Computed values

Crystal; Symmetry; Method; Result
K3BN2; R-3m; r2SCAN+rVV10; enthalpy of formation -0.6 eV/atom
Ba4AgPbP; P4/mmm; PBEsol; "ω_log 7.2 meV; λ⟨ω²⟩ 35 meV²"